First-principles data

1T-WS2 (space group P-3m1) / DFT-HSE06 / computed band gap: 0.00 eV; vs measured: WS2 (phase not stated): band gap = 1.35 eV (indirect, n-type)